{"compound": "Al in place of one N atom 4.8 Å below the N-terminated ε-TaN(10-11) surface", "method": "rev-vdW-DF2", "height h of Al above the top atoms of the bare surface [Å]": -4.61, "off-site displacement of Al [Å]": 0.36, "Al–Ta NN distance [Å]": 2.31, "Al–N NN distance [Å]": 2.64, "partial charge on Al from Bader analysis [e]": 1.16, "maximum host-atom displacement [Å]": 0.42}